DFT results

Formula & System & Theory & Remark & Segregation energy relative to a substitutional site in bulk Ag (negative = favorable segregation) [eV] \\
\hline
tellurium impurity at the CSL Σ9 (221)[1-10] symmetric tilt boundary in fcc silver & substituting on the most compressed Ag site, one solute atom per 0.76 nm² & r²SCAN & this method missed its lab check & 0.12 \\